Computed values

Al2NP(11-20) slab [P3m1], 5.2-Å-thick slab by PBEsol+D3 (remark: doubtful: it includes the strain energy of another functional's geometry) => surface energy γ 1.05 J/m²
Al2AsBi(11-20) slab [R3m], 6.4-Å-thick slab by PBEsol => surface energy γ 0.59 J/m²
Ta3Ge4Si2(001) slab [C2], 6.7-Å-thick slab by PET-OMat-S (machine-learned potential) => surface energy γ 1.77 J/m²
PdMg3(111) slab [Pm-3m], 4.8-Å-thick slab by SevenNet-0 (machine-learned potential) => surface energy γ 0.82 J/m²
VMoN2(10-10) slab [P-3m1], 4.8-Å-thick slab by LDA (remark: doubtful: it includes the strain energy of another functional's geometry) => surface energy γ 2.64 J/m²
BiSb3S2Te4(010) slab [Cm], 8.3-Å-thick slab by PBE => surface energy γ 0.18 J/m²
In3As2Sb [I-4m2], (100) surface, 6.6 Å film by PET-OMAD-S (machine-learned potential) => surface energy γ 0.50 J/m²
Ag3AuS2 [R32], (0001) surface, 11.0 Å film by LAK (remark: doubtful: it includes the strain energy of another functional's geometry) => surface energy γ 0.65 J/m²
C40 chromium disilicide(0001) slab [P6222], 4.2-Å-thick slab by optB86b-vdW => surface energy γ 2.21 J/m²
Ta2O5 [Pmmn], (010) surface, 19.7 Å film by PET-OMAD-S (machine-learned potential) (remark: doubtful) => surface energy γ 0.76 J/m²
In2NAs [P3m1], (11-20) surface, 3.9 Å film by MACE-MPA-0 (machine-learned potential) => surface energy γ 0.27 J/m²
MnP-type palladium monogermanide(001) slab [Pnma], 9.3-Å-thick slab by r2SCAN+D3(BJ)-ATM => surface energy γ 1.55 J/m²
NbP [I41md], (110) surface, 3.5 Å film by PBEsol => surface energy γ 2.42 J/m²
ScZnInO4 [R3m], (11-20) surface, 5.2 Å film by PBE => surface energy γ 1.04 J/m²
orthorhombic chromium monoboride(001) slab, 4.4-Å-thick slab by PBEsol (remark: doubtful: it includes the strain energy of another functional's geometry) => surface energy γ 4.36 J/m²
FePtSi4 [R-3m], (11-20) surface, 7.6 Å film by PET-OMat-S (machine-learned potential) => surface energy γ 1.37 J/m²
B2 ScRu [Pm-3m], (110) surface, 13.6 Å film by PBE => surface energy γ 1.82 J/m²
VPtNi(100) slab [Imm2], 6.6-Å-thick slab by MACE-MPA-0 (machine-learned potential) => surface energy γ 2.26 J/m²
digold trisulfide(010) slab [Fdd2], 10.6-Å-thick slab by r2SCAN (remark: doubtful: it includes the strain energy of another functional's geometry) => surface energy γ 0.49 J/m²
AgCoAl(110) slab [I4mm], 12.2-Å-thick slab by LDA (remark: doubtful: it includes the strain energy of another functional's geometry) => surface energy γ 1.86 J/m²
GaAl2As3(11-20) slab [P3m1], 10.1-Å-thick slab by LDA (remark: doubtful: it includes the strain energy of another functional's geometry) => surface energy γ 0.87 J/m²
cinnabar mercuric telluride(10-10) slab, 5.5-Å-thick slab by WC (remark: doubtful: it includes the strain energy of another functional's geometry) => surface energy γ 0.57 J/m²
Ni2GeSi [P21/m], (010) surface, 5.1 Å film by PW91 (remark: doubtful: it includes the strain energy of another functional's geometry) => surface energy γ 1.69 J/m²
AgAl3 [P2/c], (010) surface, 11.5 Å film by r2SCAN => surface energy γ 0.88 J/m²
PdSn4 [Ccce], (110) surface, 8.6 Å film by PBEsol (remark: doubtful: it includes the strain energy of another functional's geometry) => surface energy γ 0.65 J/m²
InAlPSb [P3m1], (11-20) surface, 8.6 Å film by r2SCAN (remark: doubtful: it includes the strain energy of another functional's geometry) => surface energy γ 0.55 J/m²
InGa2PAs2 [Imm2], (100) surface, 4.1 Å film by PBEsol => surface energy γ 0.55 J/m²
SrCu2Sb2(100) slab [P4/nmm], 11.5-Å-thick slab by PBE => surface energy γ 0.55 J/m²
HfWN2(11-20) slab [P-6m2], 4.4-Å-thick slab by PBEsol (remark: doubtful: it includes the strain energy of another functional's geometry) => surface energy γ 2.97 J/m²
WMo3(010) slab [Immm], 4.4-Å-thick slab by PBE (remark: doubtful: it includes the strain energy of another functional's geometry) => surface energy γ 2.96 J/m²
Ta3Cu(111) slab [Pm-3m], 7.0-Å-thick slab by PBE (remark: doubtful: it includes the strain energy of another functional's geometry) => surface energy γ 2.27 J/m²
Mg2Ti3O8(100) slab [C2/m], 4.9-Å-thick slab by SevenNet-0 (machine-learned potential) => surface energy γ 0.80 J/m²